Simulation summary

We ran the study of a defect (r²SCAN+rVV10, against HSE06's band edges) on a H_i center in Cs2CaSnBr6 (cesium calcium tin bromide) in #14 and found that its defect formation energy E_f (EF at midgap, most favorable chemical potentials) is 1.41 eV and its formation energy of interstitial H⁺ with the Fermi level at the valence band maximum is 1.42 eV.
When a Ge_As center in LiZnAsS4 in #82 is calculated with the study of a defect (r²SCAN+rVV10, against HSE06's band edges, with one trapped carrier's self-interaction removed), the defect formation energy E_f (EF at midgap, most favorable chemical potentials) is 0.50 eV.
We ran the study of a defect (r²SCAN, against HSE06's band edges) on a H_i center in CuTaS3 (copper tantalum sulfide) in #62 and found that its defect formation energy E_f (EF at midgap, most favorable chemical potentials) is 1.01 eV.
When a H_i center in irarsite (IrAsS) in #198 is calculated with the study of a defect (r²SCAN+rVV10, against HSE06's band edges), the defect formation energy E_f (EF at midgap, most favorable chemical potentials) is 1.85 eV.
When a H_i center in AgZnAlTe3 (silver zinc aluminum telluride) in #8 is calculated with the study of a defect (r²SCAN+rVV10, against HSE06's band edges), the defect formation energy E_f (EF at midgap, most favorable chemical potentials) is 1.22 eV.
We ran the study of a defect (r²SCAN, against HSE06's band edges, with one trapped carrier's self-interaction removed) on a Sr_Y center in pyrochlore Y2Pt2O7 and found that its defect formation energy E_f (EF at midgap, most favorable chemical potentials) is 0.39 eV.
We ran the study of a defect (r²SCAN, against HSE06's band edges, with one trapped carrier's self-interaction removed) on a N_O center in 3R-CuAlO2 and found that its defect formation energy E_f (EF at midgap, most favorable chemical potentials) is 3.23 eV.
When a P_S center in LiZn3InS5 (lithium zinc indium sulfide) in #1 is calculated with the study of a defect (r²SCAN+rVV10, against HSE06's band edges, with one trapped carrier's self-interaction removed), the defect formation energy E_f (EF at midgap, most favorable chemical potentials) is 0.34 eV.
We ran the study of a defect (r²SCAN, against HSE06's band edges) on a H_i center in ordered Mg0.5Zn0.5O in #33 and found that its defect formation energy E_f (EF at midgap, most favorable chemical potentials) is 0.79 eV.
When a H_i center in tetragonal Mg2TiO4 is calculated with the study of a defect (r²SCAN, against HSE06's band edges, with one trapped carrier's self-interaction removed), the defect formation energy E_f (EF at midgap, most favorable chemical potentials) is 0.63 eV.
When a Ne_i center in Ga10Si2O19 in #36 is calculated with the study of a defect (r²SCAN, against HSE06's band edges), the defect formation energy E_f (EF at midgap, most favorable chemical potentials) is -0.02 eV and the midgap interstitial formation energy E_form relative to the elemental phase is -0.02 eV.
We ran the study of a defect (r²SCAN+rVV10, against HSE06's band edges) on S on Cl's site in Ag2PdCl4 in Cmce and found that its defect formation energy E_f (EF at midgap, most favorable chemical potentials) is 1.13 eV.
We ran the study of a defect (r²SCAN, against HSE06's band edges) on interstitial H in Cs3AsO in Cm and found that its defect formation energy E_f (EF at midgap, most favorable chemical potentials) is 0.52 eV.
When interstitial H in K4NbAlAs4 in I222 is calculated with the study of a defect (r²SCAN+rVV10, against HSE06's band edges), the defect formation energy E_f (EF at midgap, most favorable chemical potentials) is 1.56 eV.
We ran the study of a defect (r²SCAN, against HSE06's band edges, with one trapped carrier's self-interaction removed) on a Na_Ca center in Ca2RhNbO6 (calcium rhodium niobium oxide) in #14 and found that its defect formation energy E_f (EF at midgap, most favorable chemical potentials) is 0.08 eV.
When Sb on Te's site in MgInGaTe4 in I-4 is calculated with the study of a defect (r²SCAN+rVV10, against HSE06's band edges), the defect formation energy E_f (EF at midgap, most favorable chemical potentials) is 0.96 eV.